Calculated properties

We ran r2SCAN on monoclinic FeOsP$_{8}$ (iron osmium phosphide) [C2] and found that its hole mass in the heaviest direction is 1.066 mₑ, its holes' distance to the next band at their edge is 1.14 eV and its complexity factor of the electrons is 3.8.

When RbInTe2 [I4/mcm] is calculated with r2SCAN+rVV10, the hole mass in the heaviest direction is 1.10 mₑ, the holes' distance to the next band at their edge is 0.40 eV, the electrons' least distance to the next band, among the states near their edge is 1.80 eV and the holes' least distance to the next band, among the states near their edge is 0.00 eV.

We ran r2SCAN on hexagonal KNbS$_{2}$ (potassium niobium sulfide) [P6$_{3}$/mmc] and found that its hole mass in the heaviest direction is 0.67 mₑ, its holes' distance to the next band at their edge is 0.75 eV, its electrons' least distance to the next band, among the states near their edge is 0.00 eV, its holes' least distance to the next band, among the states near their edge is 0.52 eV, its distance from the electrons' edge to the other spin's is 0.00 eV and its distance from the holes' edge to the other spin's is 0.00 eV.

When monoclinic HgMoO$_{4}$ (mercury molybdenum oxide) [C2/c] is calculated with r2SCAN, the hole mass in the heaviest direction is 3.07 mₑ, the holes' distance to the next band at their edge is 0.07 eV, the electrons' least distance to the next band, among the states near their edge is 0.08 eV, the holes' least distance to the next band, among the states near their edge is 0.00 eV, the distance from the electrons' edge to the other spin's is 0.00 eV and the distance from the holes' edge to the other spin's is 0.00 eV.

When La2GeI2 [P-3m1] is calculated with r2SCAN+rVV10, the hole mass in the heaviest direction is 20.18 mₑ, the holes' distance to the next band at their edge is 0.00 eV, the electrons' least distance to the next band, among the states near their edge is 1.63 eV, the holes' least distance to the next band, among the states near their edge is 0.00 eV, the distance from the electrons' edge to the other spin's is 0.00 eV and the distance from the holes' edge to the other spin's is 0.00 eV.

When orthorhombic NaSr$_{2}$SbO [Cmcm] is calculated with r2SCAN, the hole mass in the heaviest direction is 1.37 mₑ, the holes' distance to the next band at their edge is 0.10 eV, the electrons' least distance to the next band, among the states near their edge is 0.86 eV, the holes' least distance to the next band, among the states near their edge is 0.05 eV, the distance from the electrons' edge to the other spin's is 0.00 eV and the distance from the holes' edge to the other spin's is 0.00 eV.

When trigonal MnBr$_{3}$ (manganese bromide) [P3$_{1}$] is calculated with r2SCAN+rVV10, the hole mass in the heaviest direction is 1.82 mₑ, the holes' distance to the next band at their edge is 0.38 eV, the electrons' least distance to the next band, among the states near their edge is 0.03 eV and the holes' least distance to the next band, among the states near their edge is 0.06 eV.

When tetragonal RbHg$_{2}$PBr$_{2}$ [P$\bar{4}$m2] is calculated with r2SCAN+rVV10 (remark: or more), the hole mass in the heaviest direction is 50 mₑ.

When monoclinic AgSbSe$_{2}$ [C2/c] is calculated with r2SCAN, the hole mass in the heaviest direction is 1.24 mₑ, the holes' distance to the next band at their edge is 0.32 eV, the electrons' least distance to the next band, among the states near their edge is 0.07 eV, the holes' least distance to the next band, among the states near their edge is 0.17 eV and the greatest mass of either carrier in any direction is 3.38 mₑ.

We ran r2SCAN on cubic Sr$_{3}$PbS$_{4}$ (strontium lead sulfide) [Pm$\bar{3}$m] and found that its hole mass in the heaviest direction is 0.21 mₑ, its holes' distance to the next band at their edge is 1.43 eV, its electrons' least distance to the next band, among the states near their edge is 0.00 eV, its holes' least distance to the next band, among the states near their edge is 1.32 eV, its distance from the electrons' edge to the other spin's is 0.00 eV and its distance from the holes' edge to the other spin's is 0.00 eV.

We ran r2SCAN+rVV10 on tetragonal Ga$_{2}$TeS$_{2}$ [I4$_{1}$md] and found that its hole mass in the heaviest direction is 2.72 mₑ, its holes' distance to the next band at their edge is 0.61 eV, its electrons' least distance to the next band, among the states near their edge is 0.81 eV and its holes' least distance to the next band, among the states near their edge is 0.00 eV.

When PbSb2O6-type CaSb$_{2}$O$_{6}$ [P$\bar{3}$1m] is calculated with r2SCAN, the hole mass in the heaviest direction is 8.306 mₑ and the holes' distance to the next band at their edge is 0.49 eV.

We ran r2SCAN+rVV10 on CrAsS [Pmn21] and found that its hole mass in the heaviest direction is 1.50 mₑ, its holes' distance to the next band at their edge is 1.08 eV, its electrons' least distance to the next band, among the states near their edge is 0.00 eV and its holes' least distance to the next band, among the states near their edge is 0.35 eV.

When Cs2Hg3Se4 [Ibam] is calculated with r2SCAN+rVV10, the hole mass in the heaviest direction is 5.73 mₑ, the holes' distance to the next band at their edge is 0.06 eV, the electrons' least distance to the next band, among the states near their edge is 0.64 eV, the holes' least distance to the next band, among the states near their edge is 0.00 eV, the distance from the electrons' edge to the other spin's is 0.00 eV and the distance from the holes' edge to the other spin's is 0.00 eV.

When PbBi2Ta2O9 [I4/mmm] is calculated with r2SCAN (remark: or more), the hole mass in the heaviest direction is 50 mₑ.

We ran r2SCAN+rVV10 on rhombohedral RbI$_{2}$Cl [R3m] and found that its hole mass in the heaviest direction is 1.95 mₑ, its holes' distance to the next band at their edge is 0.93 eV, its electrons' least distance to the next band, among the states near their edge is 3.29 eV, its holes' least distance to the next band, among the states near their edge is 0.24 eV, its distance from the electrons' edge to the other spin's is 0.00 eV and its distance from the holes' edge to the other spin's is 0.00 eV.